First-principles data

With PET-OMat-S+D3(BJ) (machine-learned potential), we obtain for a freestanding sheet of TiSn₃S₃Se₅ (space group Pm) (2 layers) a cleaving energy of 0.38 J/m2. Calculations on a freestanding sheet of V₂CAs₂ (space group R-3m) (1 layer) with rVV10 yield a cleaving energy of 0.47 J/m2. Calculations on a sheet of ZrSnTe4 (space group Cmc21) (2 layers) with PET-MAD-S 1.6+D3(BJ) (machine-learned potential) yield a cleaving energy of 0.37 J/m2. Calculations on a freestanding sheet of ordered HfS₀.₅Se₁.₅ (space group Pmn2₁) (1 layer) with PET-OMAD-S+D3(BJ) (machine-learned potential) yield a cleaving energy of 0.65 J/m2.